At the ωB97X-D3(BJ) level, gaseous Te(NH2)(NEt2)⁺ (doublet, cation of: amido(diethylamido)tellurium) (remark: the ion is at best metastable) shows a minimum Te–N distance between central atom and ligand of 1.953 Å, a maximum centre-to-ligand Te–N distance of 1.976 Å and an angle N-Te-N of 96 degrees.